trigonal MoSe7TeW3 (P3m1) / r2SCAN+D3(BJ) / bulk modulus B0: 52 GPa
monoclinic AgH4C2N3Se2 (P21/c) / r2SCAN+D3(BJ) / bulk modulus B0: 18 GPa
HfCr4Al3 (P4/mmm) / rVV10 / bulk modulus B0: 131 GPa
MgAg2HfSe4 (I-4) / BEEF-vdW / bulk modulus B0: 41 GPa
tetragonal GeHfNbTi (P4mm) / GGA-PBEsol / bulk modulus B0: 142 GPa
tetragonal Pd5SiV (P4/mmm) / PET-OMat-S (machine-learned potential) / bulk modulus B0: 171 GPa
rhombohedral Hg4Mg3Se2Te5 (R3m) / PET-OMAD-S (machine-learned potential) / bulk modulus B0: 40 GPa
cubic BaBi2 (Fd-3m) / MACE-MPA-0 (machine-learned potential) / bulk modulus B0: 34 GPa
monoclinic Co3Cr2Mn (C2/m) / MACE-MPA-0 (machine-learned potential) / bulk modulus B0: 180 GPa
orthorhombic Nb2O8VW (Cmmm) / r²SCAN (remark: not the ground state) / bulk modulus B0: 236 GPa
rhombohedral B2O6PbZr (R-3) / MACE-MPA-0 (machine-learned potential) / bulk modulus B0: 102 GPa
orthorhombic PSiTe2Y4 (Imma) / r²SCAN / bulk modulus B0: 71 GPa
tetragonal C5TaTi4 (I4/m), in the Zr4TaC5 lattice / r²SCAN / bulk modulus B0: 110 GPa
hexagonal Bi2SnTi6 (P-62m) / r²SCAN / bulk modulus B0: 109 GPa
rhombohedral Fe3GaMn2S8 (R-3m) / GGA-PBEsol / bulk modulus B0: 85 GPa
monoclinic CdPb2SeSn3Te5 (Cm) / PET-MAD-S 1.6 (machine-learned potential) / bulk modulus B0: 28 GPa
cubic Ag3Ta (Fm-3m) / PET-OMAD-S (machine-learned potential) / bulk modulus B0: 155 GPa
triclinic C4F4S3 (P-1) / HSE06+D3(BJ) / bulk modulus B0: 7 GPa
Fe3Rh2PtNi2 (Cm) / PET-OMat-S (machine-learned potential) / bulk modulus B0: 138 GPa
Y2ScGaO6 (R-3) / SevenNet-l3i5+D3(BJ) (machine-learned potential) / bulk modulus B0: 136 GPa
monoclinic Fe3Pt8 (C2/m) / r²SCAN / bulk modulus B0: 239 GPa
tetragonal Cl2I2MgTl2 (I4/mmm), P = 1.5 GPa / r²SCAN / bulk modulus B0: 32 GPa
Ga2CS (I-42d) / r²SCAN (remark: doubtful) / bulk modulus B0: 115 GPa
cubic Ba2IKO6 (Fm-3m) / BEEF-vdW / bulk modulus B0: 69 GPa
TaRhCoZn (F-43m) / PET-OMat-S (machine-learned potential) (remark: doubtful: the cell is unstable against strain in DFT) / bulk modulus B0: 197 GPa
YRu2Cd3 (P6/mmm) / r²SCAN / bulk modulus B0: 115 GPa
rhombohedral OSc2Zn (R-3m), in the MgSc2O lattice / SevenNet-l3i5 (machine-learned potential) / bulk modulus B0: 119 GPa
monoclinic Hf3O2Sn (C2/m) / SevenNet-0 (machine-learned potential) / bulk modulus B0: 148 GPa
rhombohedral CdCu2Sc4Zn (R-3m) / PET-MAD-S 1.6 (machine-learned potential) / bulk modulus B0: 81 GPa
cubic Cr2Os (Fd-3m) / PET-OMat-S (machine-learned potential) / bulk modulus B0: 280 GPa
tetragonal Ba4BrSbTe2 (I4/mmm) / r²SCAN / bulk modulus B0: 28 GPa
orthorhombic BiLa2Te2Y (Imm2) / PET-OMat-S (machine-learned potential) / bulk modulus B0: 54 GPa